Simulation summary

We ran PET-MAD-S 1.6 (machine-learned potential) on a neutral S monovacancy (site 6 of 7) in TaW3S7Se (Pm, #6) (24 atoms per supercell, pure elements as reference) (remark: doubtful: it includes the strain energy of another functional's geometry) and found that its E_f is 3.68 eV.
We ran HSE06 hybrid DFT on a neutral Se monovacancy (next to 4 Ni) in AuNi5Se8 (F-43m, #216) (28 atoms per supercell, pure elements as reference) (remark: doubtful: it includes the strain energy of another functional's geometry) and found that its E_f is 1.16 eV.
We ran rev-vdW-DF2 on the (010) surface of Ta11Nb (Cmmm, #65) (13.9 Å thick layer) and found that its DOS within ~0.2 eV of E_F is 1.337 states/eV per atom.
We ran MACE-MPA-0 (machine-learned potential) on TaMo3Ir8Co4 (Cm, #8) and found that its polycrystalline shear wave velocity is 3.081 km/s and its Debye temperature Θ_D from the average sound velocity is 425.8 K.
We ran DFT-LDA on the (010) surface of BiMnSe3 (P21/m, #11) (12.7 Å thick layer) and found that its theoretical band gap is 0.00 eV.
When a neutral Hf-on-Ir antisite in HfTiFeIr (F-43m) (32-atom cell) is calculated with r2SCAN meta-GGA (remark: doubtful: a reported test of magnetic order or of stability may not show what is said of it), the total magnetic moment per cell is 8.282 μ_B.
When TaWMoP3 (P-6m2, #187) is calculated with r2SCAN meta-GGA, the cell length a is 3.256 Å and the c lattice constant is 19.42 Å.
We ran BLYP on Ni substituting for Cu (site 3 of 5) in Ru2Co5Cu5 (P3m1) (20% Ni) and found that its DOS within ~0.4 eV of E_F is 1.010 states/eV per atom, its spin polarization ratio near the Fermi energy is -17.67 %, its total magnetic moment per cell is 6.5 μ_B and its largest single-site spin moment (m_max) is 1.587 μ_B.
When OsTeSe (P2/m, #10) is calculated with PET-MAD-S 1.6 (machine-learned potential), the V/N is 21.3 Å^3/atom.
We ran TASK on the (010) surface of Ca2VO4 (Pbam, #55) (9.2 Å thick layer) and found that its net spin moment is 0.14 μB per atom.
When the (100) surface of Cd4FeOSe4 (I-4) (18.1 Å film) is calculated with DFT (PBEsol), the DOS within ~0.2 eV of E_F is 0.414 states/eV per atom, the spin polarization ratio near the Fermi energy is -97.24 % and the largest single-site spin moment (m_max) is 3.229 μ_B.
We ran OFR2 on a neutral Ag monovacancy (site 2 of 6) in Ag15In4Bi (P4/mmm, #123) (supercell of 40 atoms) and found that its DOS within ~0.4 eV of E_F is 0.331 states/eV per atom.
We ran HSE06 hybrid DFT on the (11-20) surface of Ca2TeCl2 (P-3m1, #164) (9.0 Å thick layer) and found that its theoretical band gap is 3.39 eV.
We ran DFT-LDA on the (010) surface of Ba2SbSnP (P21/m, #11) (6.9 Å thick layer) and found that its electron affinity χ is 2.91 eV.
When a neutral Ga-on-Al antisite defect (site 1 of 2) in Ga6Al2P3As5 (Pm, #6) (supercell of 32 atoms) is calculated with DFT (PBEsol), the theoretical maximum gap around the Fermi energy is 1.002 eV and the theoretical energy gap between occupied and unoccupied states is 1.002 eV.
When the (100) surface of WTiSiGe3 (C2, #5) (10.5 Å thick layer) is calculated with r2SCAN meta-GGA, the DOS within ~0.2 eV of E_F is 0.456 states/eV per atom.